Calculated properties

According to r²SCAN, interstitial carbon at the asymmetric 35.4° Σ27 grain boundary (1 -4 1)/(-11 -4 5) in face-centred cubic iridium (site 134 of 148, sorted from most to least stable with an ML potential, 1.06 solute atoms nm⁻²) has a minimum C-Ir distance of 1.99 angstrom, a Bader charge on the carbon solute of -0.66 e and a V_Voronoi(C solute) of 8.5 Å³.